Simulation summary

Crystal & Case & Method & Result \\
\hline
the second transition state in the aqueous cleavage of the Hf-O bond of Hf(OH)3-OHf(OH)3 (a cluster model of HfO2) by HF2⁻ & 3 further explicit waters, etchant at 1 mol/L, a path on which the metal first binds the new group; at this point: 2 H transfers & B3LYP-D4/C-PCM & internuclear distance of the scissile Hf–O bond to the leaving group 2.064 Å; absolute value of the imaginary frequency 1272 cm⁻¹ \\
gas-phase reaction Hf(CH3O)(MeCp)2(CH3) + Si(OH)(NH2)3 → Hf(OSi(NH2)3)(MeCp)2(CH3) + CH3OH & second reactant: a molecular model of a silanol on nitride; surface modeled: silicon nitride & ωB97X-D3(BJ) & length of the first reactant's hafnium–oxygen bond undergoing reaction 1.95 Å; Mayer bond order in reactant 1 of the Hf–O bond involved in the reaction 1.03; Hirshfeld partial charge on the Hf atom of the first reactant 0.56 e; length of the hydrogen–oxygen bond that reacts in the second reactant 0.96 Å; Mayer's bond order for the reacting hydrogen-oxygen bond in the second-listed reactant 0.94 \\